First-principles data

Compound  Space group  System  Theory  Remark  Result  measured
Pb₃SnSeTe₃  P4/mmm  -  DFT (LDA)  doubtful: the k-points may have missed a band edge, or a crossing of bands  theoretical smallest direct gap 0.359 eV  -
Sr₂GeTe₂F₂  P4̄m2  -  DFT-HSE06  -  theoretical smallest direct gap 1.905 eV  -
MnFeCoNi  I4̄m2  -  DFT-PBEsol  doubtful  net magnetic moment 0.24 μB/atom  MnFeCoNi (fcc, Fm-3m): saturation moment per atom 0.19 μB (as-cast, not at 0 K)
Na₂Li₂CaP₂  R3̄m  lattice parameters set to Na₂Li₂SrP₂ values  WC  without LO-TO splitting  highest zone-center phonon frequency 406 cm-1  -
LaZnPO  R3̄m  -  DFT-PBEsol  -  theoretical smallest direct gap 1.146 eV  LaZnPO (P4/nmm): band gap 1.5 eV (approximate)
Rh₇Ga  Fm3̄m  -  GFN1-xTB (tight binding)  -  lowest optical phonon at the zone centre (negative if imaginary) 110.7 cm⁻¹  -
AgCuSb  F4̄3m  -  DFT-HSE06  -  density of states within about 0.2 eV of the Fermi level 0.294 states/eV per atom; mean Fermi velocity 11.62 10⁵ m/s  -
ordered CdS₀.₂₅Se₀.₇₅  R3m  (0001) in-plane biaxial strain of +2%, no out-of-plane cell relaxation  Stillinger-Weber (force field)  -  energy relative to the unstrained cell 8.868 meV/atom; mean in-plane stress, positive in tension 2.543 GPa  -
SrCu₂SiSe₂Te₂  C2  lattice parameters set to BaCu₂SiSe₂Te₂ values  DSH  -  theoretical band gap 2.34 eV  -
ordered Al₀.₅Ga₀.₅P₀.₅Sb₀.₅  Cc  -  PET-OMAD-S+D3(BJ) (machine-learned potential)  -  bulk modulus 69 GPa  -
RbBaP  P63/mmc  -  DFT-PBEsol  -  hole mass (harmonic mean over directions) 0.217 m_e; shear modulus (Hill average) 19.68 GPa; Young's modulus (Hill average) 48.57 GPa; elastic constant C11 57.98 GPa; elastic constant C12 27.15 GPa  -
CdPbSnSe₃  P3m1  -  PET-MAD-S 1.6 (machine-learned potential)  -  elastic constant C44 26.23 GPa; Poisson's ratio (Hill average) 0.329; longitudinal speed of sound in a polycrystal 3.416 km/s; transverse speed of sound in a polycrystal 1.726 km/s; elastic Debye temperature 193.0 K  -
W4AlGe  I422  -  PET-OMAD-S (machine-learned potential)  -  formation energy 0.12 eV/atom  -
Rb₂VF₄  I4/mmm  -  DFT-r2SCAN  -  mean electron effective mass 0.52 m_e  -
Ag₃Co  I4/mmm  -  r²SCAN+rVV10  not the ground state  formation energy 0.27 eV/atom  -
La2Ag2SiSn  P3m1  -  DFT-r2SCAN  -  volume 25.3 Å³/atom  -
Ta3Ir5  Amm2  at 12 GPa  DFT-HSE06  without LO-TO splitting  highest zone-center phonon frequency 233 cm-1  -
Ga2Al2P3As  P3m1  on the lattice of Ga2Al2P3Sb  MN15-L  -  theoretical smallest direct gap 1.867 eV  -
MgZrZn  P4/nmm  +2.4% equibiaxial strain in (001)  DFT (LDA)  -  volume 18.9 Å³/atom  -
chalcopyrite CuBSe2  I-42d  -4.5% biaxial strain in the (100) plane  DFT-HSE06  -  volume 16.2 Å³/atom  -
TaSi  Pnma  [001] axis strained uniaxially by -0.5%  DFT-r2SCAN  -  lattice constant a 6.412 Å; lattice constant b 3.831 Å; lattice constant c 4.927 Å; density 11.47 g/cm³; mean distance to the nearest neighbour 2.489 Å; shortest distance from Ta to its first shell of neighbours 2.567 Å  -
TiSi  P63/mmc  -  DFT-r2SCAN  -  lowest optical phonon at the zone centre (negative if imaginary) 178.3 cm⁻¹  -
Ti₂Ru₄NiAl₃  P4mm  -  DFT-r2SCAN  -  density 7.854 g/cm³; mean distance to the nearest neighbour 2.580 Å; lattice constant a 3.028 Å; lattice constant c 14.75 Å; mean distance from the Ni site to its 14 nearest neighbours 2.754 Å  -
BeCd₂ZnTe₄  R3m  -  DFT-PBEsol  -  lowest optical phonon at the zone centre (negative if imaginary) 26.60 cm⁻¹  -
Zr₂TiAu  P4/mmm  -  optB86b-vdW  -  volume 19.7 Å³/atom  -
CoMoN2  P63/mmc  on the lattice of CdMoN2  AM05  -  net magnetic moment 0.71 μB/atom  -
TaNbCo2Si2  P-4m2  -1.5% biaxial strain in the (001) plane  WC  -  theoretical smallest direct gap 1.239 eV  -
K₂CaCdSb₂  P4̄m2  [100] axis strained uniaxially by -1.2%  DFT-r2SCAN  without LO-TO splitting  highest zone-center phonon frequency 211 cm-1  -
ZrIrCoAl  F4̄3m  (001) in-plane biaxial strain of +2.4%, no out-of-plane cell relaxation  DFT-HSE06  -  lowest optical phonon at the zone centre (negative if imaginary) 144.4 cm⁻¹  -
HfTaZnGa  I4̄m2  -  PET-OMAD-S (machine-learned potential)  without LO-TO splitting  highest zone-center phonon frequency 227 cm-1  -
CaCdNH  P6₃mc  -  GW (G0W0@HSE06)  -  theoretical smallest direct gap 2.466 eV  -
Mg₃NbSbO₈  R3m  -  r²SCANh  -  energy of mixing from Mg3Sb2O8 and Mg3Nb2O8 in the R-3m structure -0.787 meV/atom  -